Within RPBE ΔSCF on r²SCAN+rVV10 geometries, a surface Ir atom (bonded to 9 Ir, and to W of the adsorbate; 0.2 Å above the adsorbate-free surface's top heavy atom; one of 2 alike) beside the adsorbed product of the step WCl4* → WCl3* + Cl* (earlier: WCl5 dissociates at its bond to Cl) on bare (111)-oriented iridium surface (coverage = 0.98/nm2) (remark: its lab check passed, but had no case like this; the product may have lower forms) is found to have a core-level Ir 4f7/2 binding energy (from the Fermi level, calibrated to one measured line) of 60.66 eV and a core-level Ir 4f7/2 binding-energy shift (relative to the substrate's own line) of -0.14 eV.